Simulation summary

- monoclinic KBaNbSe4 (P21/m): r²SCAN+rVV10 shifted to the HSE06 gap refractive index at long wavelengths 2.37, electronic permittivity 5.62, refractive index at 589 nm 2.61, birefringence at long wavelengths 0.084, birefringence at 589 nm 0.137, onset of direct absorption at 1 per μm 2.75 eV
- Ba2Cu4USe6 (P21/c): r²SCAN shifted to the HSE06 gap refractive index at long wavelengths 2.65, electronic permittivity 7.03, refractive index at 589 nm 3.05, birefringence at long wavelengths 0.213, birefringence at 589 nm 0.501, onset of direct absorption at 1 per μm 2.13 eV
- monoclinic CsLiInBr3 (P21/m): r²SCAN+rVV10 shifted to the HSE06 gap refractive index at long wavelengths 1.81, electronic permittivity 3.27, refractive index at 589 nm 1.87, birefringence at long wavelengths 0.036, birefringence at 589 nm 0.045, Abbe number 18
- tetragonal Tl2CeSe2Cl2 (I4/mmm): r²SCAN+rVV10 shifted to the HSE06 gap refractive index at long wavelengths 2.52, electronic permittivity 6.35, refractive index at 589 nm 2.64, birefringence at long wavelengths 0.361, birefringence at 589 nm 0.098, onset of direct absorption at 1 per μm 1.29 eV